LaGe₅ (Immm, orthorhombic) was studied in SOGGA11, where its DOS near EF (about ±0.4 eV) equals 0.415 states/eV per atom. Within PET-OMAD-S (machine-learned potential), Ta₃In (P4/mmm, tetragonal) (remark: without LO-TO splitting) is found to have a top zone-centre optical mode of 187 cm⁻¹.